Simulation summary

Co in P6_3/mmc, no. 194, decohesion at a (0001) layer of interstitial hydrogen atoms, H in the uncleaved crystal, H areal density 19.12 nm⁻², i.e. 1 per 2D primitive cell, uncharged cell, interlayer spacing 1.98 Å at the cut by GGA-PBEsol -> Bader charge on H -0.25 e, shortest hydrogen-cobalt distance 1.794 Å, local magnetic moment on H 0.02 μB, expansion perpendicular to the sheet 0.16 Å
VSi2 in P6222, H trapped at a vacancy of Si, H next to 2 V and 1 Si by r²SCAN -> Bader charge on H -0.42 e, V_Bader(H) 4.9 Å^3
NiSi in Pnma, no. 62, H bound to the Si vacancy, H at a site neighboring 3 Ni by r²SCAN -> Bader charge on H -0.23 e, V_Bader(H) 4.6 Å^3
H-occupied O vacancy in amorphous In-Zn oxide with In:Zn = 1:2, q = 0, H–Zn = 1.62 and 1.64 Å, nearest O at 2.60 Å from H by r²SCAN (remark: a learned potential made the glass) -> Bader charge of H -0.40 e
H_O defect, a single H in place of O, in a-Ga2O3, q = 0, H–Ga = 1.59 and 2.19 Å, nearest O at 2.46 Å from H by r²SCAN (remark: a learned potential made the glass) -> Bader charge of H -0.46 e
an O vacancy holding one H in amorphous In-Ga-Zn oxide (In:Ga:Zn = 1:1:2), charge 0, with H bonded to Zn at 1.67 Å, Zn at 1.68 Å, and 2.91 Å from the nearest O by r²SCAN (remark: a learned potential made the glass) -> Bader charge of H -0.43 e
AuAl2 in Fm-3m, no. 225, hydrogen interstitial defect (H_i), alternative low-energy interstitial position, H with 1 Au and 2 Al neighbours, 1.56 Å from the nearest Al site of the perfect lattice by r²SCAN -> Bader charge on H -0.63 e, V_Bader(H) 6.7 Å^3
H-occupied O vacancy in amorphous Ga-Zn oxide with Ga:Zn = 5:1, total charge 0, r(Ga–H) = 1.55 Å, r(H···O) = 2.71 Å to the nearest O by r²SCAN (remark: a learned potential made the glass) -> Bader charge of H -0.37 e